Within r2SCAN+rVV10, Rb2CrSe3 [No. 12] is found to have a magnetic moment of 0.00 μB per atom.
Within r2SCAN+rVV10, Mg3CrGa12As16 [No. 217] is found to have a magnetic moment of 0.00 μB per atom.
Within r2SCAN0, Ba24HgZr5O36 [No. 147] is found to have a magnetic moment of 0.03 μB per atom.
Within r2SCAN+rVV10, Rb3Hg2F7 [No. 63] is found to have a magnetic moment of 0.00 μB per atom.